LAK on r²SCAN geometries gives an O atom (bonded to 2 In and 1 Ga; 3.05 Å from the defect) at interstitial H (charge -1; as a hydroxyl; nearest metals In at 2.7 Å, In at 2.8 Å, Ga at 3.2 Å, In at 3.5 Å and Zn at 3.5 Å) in amorphous InGaZnO4 (cooled at 270 K/ps) (remark: such values missed their lab check; a learned potential made the glass; it may ionize in a larger cell; metals trap two of the electrons, and in HSE06 such forms are almost never as stable as charge +1) an oxygen-17 quadrupolar coupling C_Q of 4.94 MHz.